| formula | symmetry | theory | remark | result |
|---|---|---|---|---|
| B2 LuHg | - | DFT-PBEsol | - | electronic DOS in a window of about ±0.2 eV centered on the Fermi energy 0.706 states/eV per atom; average Fermi velocity 5.111 10⁵ m/s; VRH shear modulus G 32.89 GPa; modulus of elasticity (Hill average) 86.99 GPa; single-crystal elastic constant C11 107.8 GPa; single-crystal elastic constant C12 68.67 GPa |
| CsRbCaH4 (cesium rubidium calcium hydride) | I4mm, #107 | DFT-r2SCAN | without LO-TO splitting | highest Γ-point phonon frequency 1095 cm-1 |